DFT results

- rhombohedral BaCrF6 (R-3m), +0.5% (0001) biaxial strain: r2SCAN largest single-site spin moment (m_max) 1.783 μB, strain energy per atom 0.322 meV per atom, mean biaxial stress (tension positive) 0.645 GPa